Calculated properties

[ωB97M-V/SMD//B3LYP-D4] Si–Si bond cleavage by water in the Si cluster model SiH₂(SiH₃)-SiH₃ in the aqueous phase, alt. to lowest path found, direct mechanism with no adduct intermediate, pure H₂O, 2 additional explicit H₂O (remark: this method missed its lab check; rough, as a constrained structure stands in for a saddle): Gibbs energy of activation at 25 °C taken as the largest increase from the reactants or any preceding minimum = 158.8 kJ mol⁻¹
[harmonic transition-state theory on RPBE//rev-vdW-DF2] Al(CH₃)ClF(ads) → Al(CH₃)Cl(ads) + F(ads) on Al-terminated D023-ZrAl₃(110): log10 k_fwd (s⁻¹) at 200 °C = 8.7, log10 k_fwd (s⁻¹) at 300 °C = 9.5, log10 k_fwd (s⁻¹) at 400 °C = 10.0, log10 of the site-normalized backward rate constant in s⁻¹ at unit coverages, 300 °C = 11.1, log10 of the probability of reaction per surface impingement from the gas at 300 °C = 0.0
[r2SCAN ΔSCF on r2SCAN+rVV10 geometries] bare NiSi(010), in the setting Pnma, whose b is the shortest axis, surface Ni atom (bonded to 4 Si, and to Cl of the adsorbate; 0.2 Å above the adsorbate-free surface's top heavy atom) beside intact adsorbed AlMeCl2, coverage 0.89 per nm² (remark: its lab check passed, but had no case like this; the thin slab distorts; the surface is metastable, as it has a lower form; at best metastable, as a reacted form is lower): ΔBE(Ni 2p3/2) vs. the substrate peak = -0.85 eV, initial-state component of the Ni 2p3/2 binding energy shift with respect to the substrate line = -0.83 eV, final-state contribution to the Ni 2p3/2 core-level shift relative to the substrate peak = -0.02 eV
[HSE06-D3//r2SCAN+rVV10] C₂H₄/m-HfO₂(001) (clean surface), molecular adsorption, coverage 0.95 nm⁻² (remark: the surface is metastable, as it has a lower form; a bond of the surface opens): adsorbate binding energy E_b (more negative = stronger binding) = -1.42 eV
[r2SCAN on HSE06 geometries] 4H-SiC (P6₃mc), Si_C–Oᵢ, 4H polytype, charge -1, spin 1/2, on the hexagonal site of C, about Cs symmetry, nucleus: C with 4 Si at 1.86 to 1.91 Å, 4.25 Å from the atom with the most spin (remark: this charge is never the stable one): Voronoi atomic spin population ρ = 0.019 electrons
[transition-state theory on r2SCAN+rVV10] GaF3(01-12) with one added GaF3 unit, ligand transfer F* + SiCl4 → Cl* + SiFCl3, which hands Cl to the added Ga atom (originally bonded to 6 F), 2.01 nm² cell (remark: this method missed its lab check on barriers; the barrier may be largely the molecule's release from another site): base-10 logarithm of the forward rate per unoccupied site in s⁻¹, from the gas at 1 Torr, 150 °C = -0.2, base-10 logarithm of the forward rate per unoccupied site in s⁻¹, from the gas at 1 Torr, 250 °C = 0.1, base-10 logarithm of the forward rate per unoccupied site in s⁻¹, from the gas at 1 Torr, 350 °C = 0.3, log10 of the rate constant (s⁻¹) from the adsorbed state at 150 °C = 3.6, log10 of the rate constant (s⁻¹) from the adsorbed state at 250 °C = 5.3, log10 of the rate constant (s⁻¹) from the adsorbed state at 350 °C = 6.5
[r2SCAN+rVV10] Ni(111) with an adatom, reaction Ni* + Htfac(g) → Ni(tfac)* + 0.5 H2(g) (tfac = trifluoroacetylacetonate) at the added Ni atom (originally bonded to 3 Ni), 1.30 nm² cell (remark: not checked against measurements): ΔE of ligand uptake = -2.11 eV
[r2SCAN+rVV10] OH-terminated α-cristobalite SiO₂(101) with 4.9 single Si-OH groups per nm², band of the bend of CH bonded to two C and Hf (mixed with the C-C stretch of CH bonded to two C and Hf; the 3rd highest in wavenumber of 5 such; 2 modes per cell) at the reacting site before the step O-Hf(C5H5)(OH)2* + H2O → O-Hf(OH)3* + CpH (earlier: HfCp(NMe2)3 binds at O-H and loses NMe2 as HNMe2, then H2O replaces the grafted group's NMe2 with OH, releasing HNMe2 (twice)), 1.6 nm² surface cell (remark: not checked against measurements): integrated IR absorption intensity per cell, polarised along the surface normal = 6.4 km/mol
[HSE06 on r2SCAN geometries] cubic InP (F4̄3m), As on In's site at the In core of the 90° Shockley partial, Burgers vector 1/6⟨112⟩, line along ⟨110⟩, glide plane (111), core structure: glide set, with the double-period reconstruction, one defect per 16.7 Å of line (remark: not checked against measurements; includes the potential of a charged line, which depends on the cell): (+2/+1) transition level above the bulk valence band maximum for the defect at the dislocation core = 1.19 eV, (+1/0) transition level above the bulk valence band maximum for the defect at the dislocation core = 1.23 eV
[HSE06 (relaxed in HSE06)] Cl dopant at the O site of amorphous In-Zn-O with cation ratio In:Zn = 1:2, threefold O site in the pristine host, with Zn at 1.88 Å and In at 2.03 and 2.05 Å (remark: a learned potential made the glass; not checked against measurements; one site in one model; includes a lasting rearrangement of the glass): Fermi level, counted upwards from the conduction band minimum, at which the ion takes two electrons and parts into a neutral O vacancy and a distant ion (charge +1) = 0.33 eV
[ωB97M-V//r2SCAN+rVV10] pristine rutile SnO₂(110), ligand transfer O* + NbF5 → O-NbF4* + F*, which hands F to a top Sn atom (originally bonded to 5 O), 1.29 nm² supercell (remark: not checked against measurements; sensitive to the slab's thickness; the ligand ends on another atom; the saddle may be that of another motion): ΔE‡ relative to the adsorbed state = 0.26 eV, transition-state energy vs. reactants at infinite separation = -2.37 eV, energy barrier for the back reaction = 0.75 eV, overall barrier (largest rise from any state to a later one) = 0.26 eV
[rev-vdW-DF2//r2SCAN+rVV10] Zr(NEtMe)4 adsorbed on a free monolayer of h-BN, molecular adsorption, coverage 0.74 nm⁻² (remark: not checked against measurements): adsorbate binding energy E_b (more negative = stronger binding) = -0.76 eV
[r²SCAN] a-GaZnO (Ga:Zn = 1:2), O atom (bonded to 2 Ga and 1 Zn; to 2 Ga and 2 Zn without the defect; 2.55 Å from the defect) at interstitial H (charge +1; as a hydroxyl; nearest metals Ga at 2.5 Å, Zn at 2.6 Å, Zn at 2.7 Å, Ga at 2.8 Å and Zn at 3.0 Å) (remark: not checked against measurements; a learned potential made the glass; includes a lasting rearrangement of the glass; without the cell's charged background, about 0.2 eV higher per unit of positive charge; with the core hole its sign may differ): initial-state ΔBE(O 1s) vs. the O mean in the defect-free film = -0.07 eV, O 1s binding energy shift in the initial-state approximation, relative to the same atom without the defect = -0.14 eV
[ωB97M-V//ωB97X-D3(BJ)] gaseous Nb(O)HEt, name: ethylhydridooxoniobium (remark: not checked against measurements): adiabatic ionization energy = 7.16 eV
[rev-vdW-DF2] RuCl2(CO)3 adsorbed on Al-terminated RuAl(100) precovered with 3.7 C2H5 per nm², 1.07 nm² cell (remark: this method missed its lab check on clean surfaces; the layer rearranges into a higher form than its reference, and a lower one may exist; an adsorbed state may be short-lived; it may split as it lands; it binds differently on the clean surface): change in adsorption energy relative to the clean surface (positive = weaker binding) = 0.96 eV
[r2SCAN+rVV10] isolated slab with 6 metal-atom layers built from bulk ferroelectric Pca21 Hf₀.₅Zr₀.₅O₂ in the (001) orientation, c polar axis, Hf and Zr ordered in alternate planes, 1×2 lateral cell, 2 pairs of OH⁻ (positive face) and H⁺ (negative face), 2 In at Hf sites plus 1 O vacancy per 53 Å² cell, dopants in the innermost layers (remark: not checked against measurements): mean change on doping in the bond vectors of cation layer 1, counted from the polarization's positive face = 0.03 Å, mean change on doping in the bond vectors of cation layer 2, counted from the polarization's positive face = 0.04 Å, mean change on doping in the bond vectors of cation layer 3, counted from the polarization's positive face = 0.17 Å, mean change on doping in the bond vectors of cation layer 4, counted from the polarization's positive face = 0.31 Å, mean change on doping in the bond vectors of cation layer 5, counted from the polarization's positive face = 0.50 Å, mean change on doping in the bond vectors of cation layer 6, counted from the polarization's positive face = 0.48 Å
[r²SCAN] amorphous Ga-Zn oxide (Ga:Zn = 1:1), O atom (bonded to 2 Ga and 1 Zn; to 2 Ga and 2 Zn without the defect; 2.70 Å from the defect) at an O vacancy (charge +2; the missing O was bonded to 2 Ga and 1 Zn; nearest metals Ga at 2.0 Å, Ga at 2.4 Å, Zn at 2.7 Å, Ga at 3.5 Å and Ga at 3.7 Å) (remark: not checked against measurements; a learned potential made the glass; without the cell's charged background, about 0.2 eV higher per unit of positive charge; with the core hole its sign may differ): initial-state ΔBE(O 1s) vs. the O mean in the defect-free film = 0.04 eV, O 1s binding energy shift in the initial-state approximation, relative to the same atom without the defect = 0.00 eV
[HISS + one-dimensional multiphonon theory with HSE06 coupling] anatase TiO2 (I41/amd), Ni on Ti's site, net spin 1 μB at charge -1 and 2 μB at charge -2 (remark: a lower electronic state was found; other routes probably dominate; depends on where the coupling is taken; such values missed their lab check badly, and real capture can be far faster): σ_n (direct multiphonon, 300 K, q = -1) = 2.2e-20 cm²
[PBEsol on r2SCAN geometries] ZrSi2 (Cmcm), dissolved Rh, rich limits set by the pure elements or spontaneous vacancies, ignoring other compounds (remark: not checked against measurements): Q_int (equilibrium, Zr-rich, from the most stable site) = 3.26 eV, Q_int (equilibrium, Si-rich, from the most stable site) = 3.01 eV
[TASK on r2SCAN geometries] ZnSe (space group F-43m) doped with In to 1.4×10²¹ cm⁻³ (6.25% substitution of Zn), periodically doped with neutral impurities, r2SCAN cell parameters from before doping, excluding SOC (remark: not checked against measurements; its carriers are neither clearly free nor bound; the conduction band edge is ill-defined): doping-induced shift of the lowest sublevel of the split conduction band edge (majority spin) = -0.687 eV, spectral weight of the lowest-energy component of the split conduction band edge E_c for majority-spin electrons = 58 %, change in energy on doping of the second-lowest component of the split majority-spin conduction band edge = 0.484 eV, percentage spectral weight of the second-lowest split CBM level, majority-spin channel = 41 %
[r2SCAN-D4/SMD//B3LYP-D4 with no outer waters and a literature proton hydration energy] reaction [Hg(CH₃N₅)(OH)(H₂O)₂]⁺ ⇌ [Hg(CH₂N₅)(OH)(H₂O)] + H₂O + H⁺ in aqueous solution, ligand, in any protonation state: 5-aminotetrazolate (remark: the same calculation in ωB97M-V/SMD missed its lab check; the method's mean absolute error on like measurements is 4.0 log units): acid dissociation constant (pKa) at 25 °C = 0.7
[r2SCAN with half a core hole] a-InZnO (In:Zn = 1:5), O atom (neighbours Zn at 1.99 Å (which has 4 O), Zn at 2.02 Å (4 O), Zn at 2.02 Å (4 O), In at 2.21 Å (5 O); 2.44 Å from the defect) at an O vacancy (charge +2; the missing O was bonded to 2 In and 2 Zn; nearest metals Zn at 2.0 Å, In at 2.4 Å, Zn at 2.6 Å, In at 2.9 Å and Zn at 3.3 Å), convolved with a 1 eV broadening function, energies calibrated on the observed peak of ZnO (remark: not checked against measurements; a learned potential made the glass): O K-edge XANES peak height (absolute cross section, peak 1 of 4) = 0.71 Mb, oxygen K-edge photoabsorption cross section at peak 2 of 4 = 0.86 Mb, O K-edge absorption cross section at the 3rd of 4 peaks = 0.94 Mb, peak absorption cross section σ_peak at the oxygen K edge (4th peak out of 4) = 0.52 Mb
[HSE06-D3//r2SCAN+rVV10] HNEt2 adsorbed on Si(111), with one H on each top Si atom, molecular adsorption, coverage 0.87 nm⁻² (remark: not checked against measurements): adsorbate binding energy E_b (more negative = stronger binding) = -0.40 eV
[r²SCAN] Si vacancy near the interface of coherently strained Ge on Si(001), 2.1 Å into the Si from interface 1, at a site bonded to 4 Si, Fermi level at the VBM of Ge, against Si (remark: one site in one model; a nearby site is lower; not checked against measurements): defect formation energy E_f for q = -2 = 2.88 eV
[r²SCAN] polar orthorhombic HfO₂ (space group Pca2_1) with 6.25% of the cations replaced by Y and 6.25% by P, 0 GPa, Hf₂₈Y₂P₂O₆₄ quasirandom supercell, single configuration (remark: not checked against measurements): Hill-averaged bulk modulus = 178 GPa, arithmetic mean of the Voigt and Reuss shear moduli = 72 GPa
[a mean-field microkinetic model on r2SCAN+rVV10//rev-vdW-DF2 (worse than guessing on published processes)] thermal ALD of Rh on Rh(100) from Rh(cod)Cp, then O2, doses: 10 Pa for 2 s then 100 Pa for 10 s, with 5 s purges, cod: 1,5-cyclooctadiene (remark: this model missed its lab check; the model has no sink for the precursor's carbon, so any that stays limits growth; saturation is unsure, as dense layers rebuild the surface; self-limited growth): net Rh loading per cycle at T = 200 °C = 1.4 atoms/nm², net Rh loading per cycle at T = 300 °C = 1.5 atoms/nm², net Rh loading per cycle at T = 400 °C = 1.2 atoms/nm²
[HSE] near-interface C_Si in SiO₂/4H-SiC (polar faces), 2.1 Å into amorphous SiO₂ from interface 1 (Si face, (0001), of 4H-SiC), site bonded to 4 O (remark: one site in one model): total spin moment in charge state 0 = 0.00 μ_B, d(C–O), shortest bond of the C atom, q = 0 = 1.198 Å, intrinsic atomic orbital charge, C atom, q = 0 = 0.74 e
[HSE06 on r2SCAN+rVV10 geometries] vacancy-compensated N-doped ZrO₂ (monoclinic, P21/c) with 3.12% N on anion sites and 1.56% vacancies on O sites, pseudomorphic to the polar phase's (001) plane biaxially strained by -2%, adopting its own minimum-energy orientation, Zr₃₂O₆₁N₂ cell (remark: not checked against measurements): ΔE_HOMO relative to the polar Pca2_1 film, aligned at the anions = 0.06 eV, ΔE_CBM vs polar Pca21 film (anion alignment) = 0.07 eV
[LAK ΔSCF on r2SCAN geometries] amorphous ZrO2 between TiN(001) electrodes with 5.2 more O per nm², O atom (bonded to 3 Zr at 2.14 to 2.18 Å; 2.4 Å from the defect's centre; 3.9 Å into the amorphous ZrO2 from the electrode's outer plane) at an O vacancy (1.9 Å into the amorphous ZrO2 from the electrode's outer plane) in a stack (remark: atoms' shifts narrowly missed their lab check; one small model of the interface; a lower structure may be missing): ΔE_B(O 1s) relative to the same atom in the defect-free system = 0.14 eV
[PBEsol on HSE06 geometries] zinc-blende GaAs, Au_Ga defect, charge +1, spin 3/2, about C3v symmetry, nucleus: As with 3 Ga at 2.46 to 2.47 Å and 1 Au at 2.53 Å, 2.53 Å from the atom with the most spin (remark: the ground state is unsure; not a gapped ground state in this method; rough, as it's sensitive to the k-mesh): quadrupole coupling constant e²qQ/h of ⁷⁵As = 63.8 MHz
[RPBE] Zr diffusion along the Σ13 (320)[001] symmetric tilt grain boundary in fcc Cu (remark: the same calculation in r2SCAN missed its lab check; may depend on the cell's width): minimum activation energy over directions, referenced to bulk diffusion = -0.06 eV, ΔQ + E_seg for the direction of lowest activation energy, with ΔQ = Q_gb − Q_bulk = -1.10 eV
[PW6B95-D3(BJ)//ωB97X-D3(BJ)] the gas-phase ligand exchange AlF3 + Al(N(CH3)2)3 → Al(N(CH3)2)F2 + Al(N(CH3)2)2F (remark: not checked against measurements): enthalpy change from reactants to products at 298 K = -25.5 kJ mol⁻¹